{"compound": "Na2BaGeO4", "space_group": "P213, #198", "method": "HSE", "volume [Å³ per atom]": 16.1}